Simulation summary

| crystal | symmetry | method | remark | result |
|---|---|---|---|---|
| Hf$_2$V$_3$Cr | R$\bar{3}$m, No. 166 | r²SCAN | - | mass density 9.871 g/cm3; mean distance to the closest neighbouring atom 2.608 angstrom; a-axis lattice constant 5.281 angstrom; c 11.74 angstrom; ⟨d⟩ from the Hf site to its 16 NNs 3.036 angstrom |
| Sn$_6$SSe$_3$Te$_2$ | Pmm2, No. 25 | DFT-LDA | doubtful: it includes the strain energy of another functional's geometry | enthalpy of formation -0.35 eV atom⁻¹ |